intermetallic YPd$_6$Bi (#123) by PBEsol => volume 16.7 Å³/atom
intermetallic CrAu$_4$ (#87) by r2SCAN => volume 17.2 Å³/atom
lanthanum bismuth telluride La$_2$BiTe (#166) by r2SCAN => volume 35.6 Å³/atom
Zn$_2$Mg$_2$S$_3$Se (#25) by HSE06 => volume 22.1 Å³/atom
titanium germanide Ti$_2$Ge (#140) by PBEsol => volume 15.8 Å³/atom
Nb$_6$Si$_3$S$_3$TeSe$_2$ (#157) by rev-vdW-DF2 => volume 20.1 Å³/atom
HfIrSb (P-42m) by HSE12s+SOC => volume 21.1 Å³/atom
RbNiInCl6 (P312) by HSE06 => volume 29.7 Å³/atom
niobium palladium sulfide Nb$_2$PdS$_4$ (#2) by PET-OMat-S (machine-learned potential) => volume 17.8 Å³/atom
intermetallic Mg$_5$In$_6$Ga (#71) by r2SCAN => volume 22.6 Å³/atom
Tl$_2$LiAgI$_2$Cl$_2$ (#25) by vdW-DF-C09 => volume 30.3 Å³/atom
Pd3Tl2Se2 (R-3m) by r2SCAN+SOC => volume 21.1 Å³/atom
intermetallic V$_6$FeIr (#200) by PBEsol => volume 12.7 Å³/atom
Co$_4$Hf$_2$SiGe$_3$ (#38) by SevenNet-l3i5 (machine-learned potential) => volume 14.3 Å³/atom
intermetallic NbCo$_5$ (#65) by MACE-MPA-0 (machine-learned potential) => volume 11.9 Å³/atom
YRu$_4$As$_2$P$_{10}$ (#1) by PBEsol => volume 15.5 Å³/atom